Q: What does PBE0-D3(BJ) give for the gas-phase reaction [CoCl2]2 → 2 CoCl2 (remark: not checked against measurements; a ground state's spin is unsure)?
A: The dissociation enthalpy at 298 K is 126.4 kJ mol⁻¹ and the entropy of reaction, ΔS_rxn (T = 298 K, P = 1 bar) is 142 J/(mol K).

Task: estimate the r2SCAN-D4//PBE0-D3(BJ) result for the gas-phase reaction [B(tBu)3]2 → 2 B(tBu)3 (remark: not checked against measurements; the dimer is a loose pair).
Answer: dissociation enthalpy at 298 K 15.6 kJ mol⁻¹

Q: What does PBE0-D3(BJ) give for the gas-phase reaction Hf2Br8 → 2 HfBr4 (remark: not checked against measurements)?
A: The enthalpy of dissociation at 298 K is 27.9 kJ mol⁻¹ and the ΔS_reaction (T = 298 K, P = 1 bar) is 151 J/(mol K).

Task: estimate the r2SCAN-D4//PBE0-D3(BJ) result for the gas-phase reaction [Ag(OH)]2 → 2 Ag(OH) (remark: not checked against measurements).
Answer: dissociation enthalpy at 298 K 170.7 kJ mol⁻¹

Q: What does ωB97M-V//PBE0-D3(BJ) give for the gas-phase reaction [Lu(NEt2)3]2 → 2 Lu(NEt2)3 (remark: not checked against measurements)?
A: The dissociation enthalpy at 298 K is 251.5 kJ mol⁻¹, the reaction Gibbs free energy at 298 K and 1 bar is 178 kJ mol⁻¹, the reaction Gibbs free energy at 500 K and 1 bar is 128 kJ mol⁻¹ and the reaction Gibbs free energy at 700 K and 1 bar is 80 kJ mol⁻¹.

Task: estimate the CCSD(T)//PBE0-D3(BJ) result for the gas-phase reaction [PbI2]2 → 2 PbI2 (remark: not checked against measurements).
Answer: dissociation enthalpy at 298 K 114.7 kJ mol⁻¹

Task: estimate the CCSD(T)//PBE0-D3(BJ) result for the gas-phase reaction [TiH4]2 → 2 TiH4 (remark: not checked against measurements).
Answer: dissociation enthalpy at 298 K 208.4 kJ mol⁻¹

Task: estimate the ωB97M(2)//PBE0-D3(BJ) result for the gas-phase reaction [Mg(SMe)2]2 → 2 Mg(SMe)2 (remark: not checked against measurements).
Answer: dissociation enthalpy at 298 K 209.2 kJ mol⁻¹

Task: estimate the r2SCAN-D4//PBE0-D3(BJ) result for the gas-phase reaction [MgH2]2 → 2 MgH2 (remark: not checked against measurements).
Answer: dissociation enthalpy at 298 K 137.4 kJ mol⁻¹

Task: estimate the PBE0-D3(BJ) result for the gas-phase reaction [Rh(CO)4]2 → 2 Rh(CO)4 (remark: not checked against measurements; the dimer is a loose pair).
Answer: dissociation enthalpy at 298 K 156.6 kJ mol⁻¹ and entropy of reaction, ΔS_rxn (T = 298 K, P = 1 bar) 198 J/(mol K)

Task: estimate the ωB97M-V//PBE0-D3(BJ) result for the gas-phase reaction Mo2O4Cl4 → 2 MoO2Cl2 (remark: not checked against measurements).
Answer: enthalpy of dissociation at 298 K 23.1 kJ mol⁻¹

Task: estimate the ωB97M(2)//PBE0-D3(BJ) result for the gas-phase reaction [LuBr3]2 → 2 LuBr3 (remark: not checked against measurements).
Answer: dissociation enthalpy at 298 K 220.0 kJ mol⁻¹

Task: estimate the ωB97M(2)//PBE0-D3(BJ) result for the gas-phase reaction [AlCl2(OtBu)]2 → 2 AlCl2(OtBu) (remark: not checked against measurements).
Answer: dissociation enthalpy at 298 K 308.9 kJ mol⁻¹

Q: What does ωB97M-V//PBE0-D3(BJ) give for the gas-phase reaction [GaMe2(OtBu)]2 → 2 GaMe2(OtBu) (remark: not checked against measurements)?
A: The dissociation enthalpy at 298 K is 204.1 kJ mol⁻¹, the reaction Gibbs free energy at 298 K and 1 bar is 133 kJ mol⁻¹, the reaction Gibbs free energy at 500 K and 1 bar is 87 kJ mol⁻¹ and the reaction Gibbs free energy at 700 K and 1 bar is 42 kJ mol⁻¹.

Q: What does ωB97M-V//PBE0-D3(BJ) give for the gas-phase reaction [BH2I]2 → 2 BH2I (remark: not checked against measurements)?
A: The dissociation enthalpy at 298 K is 104.6 kJ mol⁻¹, the reaction Gibbs free energy at 298 K and 1 bar is 54 kJ mol⁻¹, the reaction Gibbs free energy at 500 K and 1 bar is 18 kJ mol⁻¹ and the reaction Gibbs free energy at 700 K and 1 bar is -18 kJ mol⁻¹.

Task: estimate the PBE0-D3(BJ) result for the gas-phase reaction [Zn(OtBu)2]2 → 2 Zn(OtBu)2 (remark: not checked against measurements).
Answer: dissociation enthalpy at 298 K 171.2 kJ mol⁻¹ and entropy of reaction, ΔS_rxn (T = 298 K, P = 1 bar) 215 J/(mol K)

Q: What does rev-vdW-DF2//PBE0-D3(BJ) give for the gas-phase reaction Ru2Cl4(CO)6 → 2 RuCl2(CO)3 (remark: not checked against measurements)?
A: The enthalpy of dissociation at 298 K is 175.6 kJ mol⁻¹.

Task: estimate the ωB97M-V//PBE0-D3(BJ) result for the gas-phase reaction [In(nPr)3]2 → 2 In(nPr)3 (remark: the dimer is a loose pair).
Answer: dissociation enthalpy at 298 K 33.8 kJ mol⁻¹, reaction Gibbs free energy at 298 K and 1 bar -24 kJ mol⁻¹, reaction Gibbs free energy at 500 K and 1 bar -65 kJ mol⁻¹ and reaction Gibbs free energy at 700 K and 1 bar -107 kJ mol⁻¹

Q: What does ωB97M-V//PBE0-D3(BJ) give for the gas-phase reaction [AgH]2 → 2 AgH (remark: not checked against measurements)?
A: The dissociation enthalpy at 298 K is 106.0 kJ mol⁻¹, the reaction Gibbs free energy at 298 K and 1 bar is 73 kJ mol⁻¹, the reaction Gibbs free energy at 500 K and 1 bar is 50 kJ mol⁻¹ and the reaction Gibbs free energy at 700 K and 1 bar is 28 kJ mol⁻¹.

Q: What does rev-vdW-DF2//PBE0-D3(BJ) give for the gas-phase reaction Mo2Cl8 → 2 MoCl4 (remark: not checked against measurements; a ground state's spin is unsure)?
A: The enthalpy of dissociation at 298 K is 38.0 kJ mol⁻¹.

Q: What does CCSD(T)//PBE0-D3(BJ) give for the gas-phase reaction [BeI2]2 → 2 BeI2 (remark: not checked against measurements)?
A: The dissociation enthalpy at 298 K is 90.3 kJ mol⁻¹.

Q: What does ωB97M(2)//PBE0-D3(BJ) give for the gas-phase reaction [Sn(OH)2]2 → 2 Sn(OH)2 (remark: not checked against measurements)?
A: The dissociation enthalpy at 298 K is 153.6 kJ mol⁻¹.

Q: What does PBE0-D3(BJ) give for the gas-phase reaction [Li(NH2)]2 → 2 Li(NH2) (remark: not checked against measurements)?
A: The dissociation enthalpy at 298 K is 259.1 kJ mol⁻¹ and the entropy of reaction, ΔS_rxn (T = 298 K, P = 1 bar) is 160 J/(mol K).

Q: What does PBE0-D3(BJ) give for the gas-phase reaction [NiBr2]2 → 2 NiBr2 (remark: not checked against measurements; a ground state's spin is unsure)?
A: The dissociation enthalpy at 298 K is 131.8 kJ mol⁻¹ and the entropy of reaction, ΔS_rxn (T = 298 K, P = 1 bar) is 149 J/(mol K).